DFT results

* CaPb2Te2Se [Immm]: DFT (PBEsol) (remark: without LO-TO splitting) highest zone-center phonon 181 cm-1